{"formula": "Sr2Li2HfSe5", "sg": "C2/m, No. 12", "case": "(001) biaxial strain, ε = -1%", "xc": "BEEF-vdW", "remark": "doubtful: the cell may not be fully relaxed", "energy difference ΔE with respect to the unstrained lattice [meV per atom]": 1.636}
{"formula": "CsSrH2F", "sg": "P4/mmm, No. 123", "case": "biaxially strained by +3% in the (001) plane, cell otherwise fixed", "xc": "OFR2", "energy difference ΔE with respect to the unstrained lattice [meV per atom]": 5.232, "mean in-plane stress (negative in compression) [GPa]": 1.478}
{"formula": "zincblende beryllium selenide", "case": "(110) biaxial strain, ε = -0.8%", "xc": "PBEsol", "energy difference ΔE with respect to the unstrained lattice [meV per atom]": 1.457, "mean in-plane stress (negative in compression) [GPa]": -1.468}
{"formula": "delafossite LaCuO2", "sg": "R-3m", "case": "+2.4% biaxial strain in the (0001) plane, other dimensions held", "xc": "PBEsol", "energy difference ΔE with respect to the unstrained lattice [meV per atom]": 14.17, "mean in-plane stress (negative in compression) [GPa]": 5.078}
{"formula": "Pb2Sn2Se2STe", "sg": "Cm, No. 8", "case": "(001) biaxial strain, ε = +1%", "xc": "PET-OMat-S (machine-learned potential)", "energy difference ΔE with respect to the unstrained lattice [meV per atom]": 1.157, "mean in-plane stress (negative in compression) [GPa]": 0.453}
{"formula": "Bi2Te2O7", "sg": "C2/m, No. 12", "case": "+2% strain along the [100] axis, no transverse cell relaxation", "xc": "PBEsol", "energy difference ΔE with respect to the unstrained lattice [meV per atom]": 2.990, "tension-positive uniaxial stress [GPa]": 2.879}
{"formula": "V2MoCr", "sg": "F-43m, No. 216", "case": "(001) biaxial strain, ε = +1.5%", "xc": "PET-OMat-S (machine-learned potential)", "energy difference ΔE with respect to the unstrained lattice [meV per atom]": 6.270, "mean in-plane stress (negative in compression) [GPa]": 4.927}
{"formula": "cinnabar (HgS)", "sg": "P3221", "case": "+1.6% biaxial strain in the (11-20) plane", "xc": "rVV10", "energy difference ΔE with respect to the unstrained lattice [meV per atom]": 1.958, "mean in-plane stress (negative in compression) [GPa]": 0.760}
{"formula": "Y2CN2O2", "sg": "P-3m1, No. 164", "case": "+2.25% shear deformation between [11-20] and [1-100]", "xc": "optB88-vdW", "energy difference ΔE with respect to the unstrained lattice [meV per atom]": 1.068, "tangential stress [GPa]": 1.082}
{"formula": "aluminum nitride", "sg": "F-43m, No. 216", "case": "ε_[111] = -1.5%, uniaxial", "xc": "PBEsol", "energy difference ΔE with respect to the unstrained lattice [meV per atom]": 3.152, "tension-positive uniaxial stress [GPa]": -6.295}
{"formula": "InGa3Te3S", "sg": "P3m1, No. 156", "case": "(0001) biaxial strain, ε = -1%", "xc": "rVV10", "energy difference ΔE with respect to the unstrained lattice [meV per atom]": 1.498, "mean in-plane stress (negative in compression) [GPa]": -0.799}
{"formula": "HP3-silicon disulfide", "case": "ε_[001] = -4.5%, uniaxial", "xc": "PET-MAD-S 1.6 (machine-learned potential)", "energy difference ΔE with respect to the unstrained lattice [meV per atom]": 3.664, "tension-positive uniaxial stress [GPa]": -1.140}